DFT results

[r2SCAN meta-GGA] BaCa2AgF8 in P-1, no. 2: energy above hull (E_hull) = 68 meV per atom, cohesive energy of the solid = 4.78 eV atom⁻¹, D_calc = 4.34 g/cm^3
[r2SCAN shifted to the HSE06 gap] PbS3O10 in Pbcn, no. 60: na(589 nm) = 1.72, refractive index for 589 nm light polarised parallel to the b-axis = 1.72, index of refraction for c-polarized light (589 nm) = 1.73